{"compound": "hydrogen-terminated germanium (111) with one Ge-H bond per top-layer atom", "system": "etch step (*Ge)2GeCl2 + HCl(g) → (*Ge)GeCl3 + *GeH (HCl breaking the Ge-Ge back bond; once the site has reacted with 1 HCl), 1.25 nm² slab model", "method": "r2SCAN+rVV10", "remark": "its k-points omit Γ, so the gap may be too wide", "energy of the highest occupied state of the initial slab, referenced to vacuum [eV]": -5.22, "LUMO level of the slab before the etch step (E_vac = 0) [eV]": -3.70}
{"compound": "β-Si3N4(0001) slab with 6.0 NH2 and 6.0 NH surface sites per nm²", "system": "reaction N-Zr(NMe2)3* + NH3 + NH3 → N-Zr(NH2)(NMe2)2* + HNMe2 + NH3 (co-reactant's ligand exchange; following N-H* + Zr(NMe2)4 → N-Zr(NMe2)3* + HNMe2; the grafted Zr is bonded to one NH and one NH2 of the surface), lateral cell size 1.50 nm²", "method": "r2SCAN+rVV10", "energy of the slab's highest occupied state with respect to vacuum prior to reaction [eV]": -4.28, "vacuum-aligned lowest empty level of the slab before the surface reaction [eV]": -1.00, "Δμz per cell at the TS relative to the surface before reaction (z along the outward normal) [e Å]": 0.58}
{"compound": "Cl/Si0.5Ge0.5(100)-(2×1) at a coverage of one Cl on each dimer atom", "system": "etch step (*Si)GeCl3 + Cl2(g) → *SiCl + GeCl4(g) (Cl2 breaking the last Ge-Si back bond; once the site has reacted with 2 Cl2), at the Ge that starts bonded to Cl at 2.18, Cl at 2.18, Cl at 2.19, Cl at 2.77 and Si at 2.53 Å, whose 2.53 Å bond breaks, 1.22 nm² cell", "method": "r2SCAN+rVV10", "remark": "includes the strain of a crowded layer; its k-points omit Γ, so the gap may be too wide; may include the relief of strain in an etched pit; one random arrangement of the alloy", "vacuum-referenced energy of the slab's highest occupied state after reaction and desorption of any volatile product [eV]": -6.30, "bottom of the slab's unoccupied states relative to vacuum at the end of the step, with any evolved gas removed [eV]": -4.78}
{"compound": "chlorinated α-Al2O3 (0001) surface with 5.1 terminal Cl and 5.1 bridging OH per nm²", "system": "reaction O-H* + BCl3 → O-BCl2* + HCl (first ligand exchange), lateral cell size 1.37 nm²", "method": "r2SCAN+rVV10", "energy of the slab's highest occupied state with respect to vacuum prior to reaction [eV]": -8.77, "vacuum-aligned lowest empty level of the slab before the surface reaction [eV]": -2.81}
{"compound": "α-cristobalite SiO2(101) with 4.9 single silanols per nm²", "system": "reaction O-H* + TiCp(OMe)3 → O-Ti(C5H5)(OMe)2* + MeOH (first ligand exchange), 1.63 nm² cell", "method": "r2SCAN+rVV10", "energy of the slab's highest occupied state with respect to vacuum prior to reaction [eV]": -8.31, "vacuum-aligned lowest empty level of the slab before the surface reaction [eV]": -1.60, "Δμz per cell at the TS relative to the surface before reaction (z along the outward normal) [e Å]": 0.78, "Hirshfeld partial charge of the reacting H at the TS [e]": 0.09}
{"compound": "clean rutile SnO2(110) surface", "system": "etch step *SnCl2 + HCl(g) → *SnCl2-Cl + H (on 1 O) (HCl splitting its H-Cl bond; once the site has reacted with 2 HCl), 1.29 nm² slab model", "method": "r2SCAN+rVV10", "remark": "sensitive to the slab's thickness", "energy of the highest occupied state of the initial slab, referenced to vacuum [eV]": -7.48, "LUMO level of the slab before the etch step (E_vac = 0) [eV]": -6.32}
{"compound": "hydrogen-terminated silicon (110) with one Si-H bond per top-layer atom", "system": "etch step F2(g) → F (on a further Si and its neighbour Si) + F (on the site's own Si), with the surface's Si-Si parted (the first reaction of F2 near the Si-Si chain bond of (*Si)(*SiH)SiF2; once the site has reacted with 1 HF), 1.25 nm² slab model", "method": "r2SCAN+rVV10", "remark": "its k-points omit Γ, so the gap may be too wide", "energy of the highest occupied state of the initial slab, referenced to vacuum [eV]": -5.50, "LUMO level of the slab before the etch step (E_vac = 0) [eV]": -3.45}
{"compound": "amorphous Si2N2O with 1.7 NH2, 3.4 OH and 3.4 NH per nm²", "system": "etch step (*O)2Si(OH)2 + H2O(g) + H2O(g) → (*O)Si(OH)3 + *OH + H2O(g) (H2O breaking the Si-O back bond, with a second H2O as the proton's relay; once the site has reacted with 1 H2O), at the Si that starts bonded to O at 1.61, O at 1.62, O at 1.64 and O at 1.65 Å, whose 1.65 Å bond breaks, 1.18 nm² cell", "method": "r2SCAN+rVV10", "remark": "its edge-sharing tetrahedra may be unusually reactive; one patch of a glass that a learned potential made; one site of one small amorphous model; the reference surface relaxed to a lower form; the surface is metastable, as it has a lower form", "vacuum-referenced energy of the slab's highest occupied state after reaction and desorption of any volatile product [eV]": -5.73, "bottom of the slab's unoccupied states relative to vacuum at the end of the step, with any evolved gas removed [eV]": -1.23, "Δμ per cell along the outward normal (final minus initial surface, any gaseous product removed) [e Å]": 0.14}
{"compound": "bare Cu2O(111)", "system": "etch step HCl(g) → Cl (on 1 Cu) + H (on 1 O), with the surface's Cu-Cu formed, and Cu-Cu parted (HCl splitting its H-Cl bond, starting over Cu and O), 1.24 nm² cell", "method": "r2SCAN+rVV10", "remark": "the surface is metastable, as it has a lower form", "energy of the highest occupied state of the initial slab, referenced to vacuum [eV]": -5.20, "LUMO level of the slab before the etch step (E_vac = 0) [eV]": -4.31, "out-of-plane dipole change per cell with the reaction products still adsorbed (relative to the surface before reaction, positive outwards) [e Å]": -0.06}
{"compound": "hydroxylated wurtzite ZnO(0001), with 5.6 bridging OH per nm²", "system": "reaction O-H* + BCl3 → O-BCl2* + HCl (first ligand exchange), 1.08 nm² cell", "method": "r2SCAN+rVV10", "remark": "the polar slab has an unscreened field", "energy of the slab's highest occupied state with respect to vacuum prior to reaction [eV]": -4.21, "vacuum-aligned lowest empty level of the slab before the surface reaction [eV]": -2.68}
{"compound": "clean (110) facet of GaAs", "system": "etch step *AsH2 + *AsH → *As + AsH3(g) (AsH3 forming from AsH2 and a neighbouring AsH; once the site has reacted with 3 HBr), 1.35 nm² slab model", "method": "r2SCAN+rVV10", "remark": "its k-points omit Γ, so the gap may be too wide; the product's form varies between like surfaces", "vacuum-referenced energy of the slab's highest occupied state after reaction and desorption of any volatile product [eV]": -6.06, "bottom of the slab's unoccupied states relative to vacuum at the end of the step, with any evolved gas removed [eV]": -4.46}
{"compound": "hydroxylated bixbyite Y2O3 (111) bearing 3.1 bridging OH/nm²", "system": "reaction OH* + MeOH → OMe* + H2O (surface group's replacement), lateral cell size 1.94 nm²", "method": "r2SCAN+rVV10", "remark": "the product isn't quite the equation's", "E_HOMO − E_vac of the slab after the reaction step with any gaseous product removed [eV]": -5.22, "position of the reacted slab's lowest empty electronic state relative to E_vac after release of any product gas [eV]": -1.34, "reaction-induced change in the cell's outward surface dipole, with any gaseous byproduct removed, relative to the surface before the step [e Å]": -0.09}
{"compound": "aminated monoclinic HfO2(001), with 3.8 bridging NH2 and 3.8 bridging OH per nm²", "system": "reaction N-H* + SiH3(NiPr2) → N-SiH3* + HNiPr2 (first ligand exchange), lateral cell size 1.06 nm²", "method": "r2SCAN+rVV10", "energy of the slab's highest occupied state with respect to vacuum prior to reaction [eV]": -6.02, "vacuum-aligned lowest empty level of the slab before the surface reaction [eV]": -1.79, "Δμz per cell at the TS relative to the surface before reaction (z along the outward normal) [e Å]": 0.03}